Calculated properties

Task: estimate the HSE06 on r2SCAN geometries result for a Ga atom (bonded to 4 O; 3.55 Å from the defect) at an O vacancy holding two H (charge +2; as one H on metal and a hydroxyl; the missing O was bonded to 2 In and 2 Zn; nearest metals In at 2.0 Å, In at 2.2 Å, Zn at 2.2 Å, Zn at 2.3 Å and Ga at 3.4 Å) in low-density a-InGaZnO4 (ρ = 5.24 g/cm³) (remark: such values missed their lab check; a learned potential made the glass).
Answer: ⁷¹Ga quadrupolar coupling constant C_Q -24.6 MHz